When CmTeF (space group P4/nmm) is calculated with DFT-r2SCAN, the tellurium electric field gradient (V_zz) is -3.60 ×10²¹ V/m², the Te quadrupolar asymmetry parameter η_Q is 0.05, the fluorine electric field gradient (V_zz) is -0.50 ×10²¹ V/m² and the F quadrupolar asymmetry parameter η_Q is 0.00.